* orthorhombic Bi1 Cu1 S2 Sr1 Te1 (space group Cmcm): MN15 theoretical E_gap 2.7 eV
* trigonal Hg1 Se4 Zn3 (space group P3m1), Ga_{Hg}, 1 of 4 replaced: optPBE-vdW (remark: doubtful: it includes the strain energy of another functional's geometry) substitutional energy -0.5 eV
* monoclinic Cu2 S2 Si1 Te2 Zn1 (space group C2), Sb_{Te}, 1 of 8 replaced: HSE06 substitutional energy 1.4 eV
* monoclinic Pb3 S2 Sn2 Te3 (space group Cm): HISS+SOC theoretical E_gap 0.0 eV
* cubic Au1 Ca1 Ge1 Y1 (space group F4̄3m): r2SCAN+SOC formation enthalpy -0.8 eV atom⁻¹
* tetragonal Ga1 Nb1 Zn1 (space group P4/nmm): r2SCAN mean density of states in a window of roughly ±0.2 eV centred on E_F 0.214 states/eV per atom
* Sr2PbO4-type dicadmium stannate, Li_{Cd}, 1 of 8 replaced: HSE06 theoretical largest spacing between adjacent energy levels near the Fermi level 1.563 eV, theoretical E_LUMO − E_HOMO 0.201 eV, cell spin magnetic moment 1 μB, maximum local spin moment 0.240 μB
* orthorhombic Ca2 Cu1 Pd2 (space group Immm), Pd_{Cu}⁰, 30-site supercell, all Δμ = 0 relative to the elemental phases: r2SCAN+SOC (remark: doubtful: it includes the strain energy of another functional's geometry) formation energy E_f -0.5 eV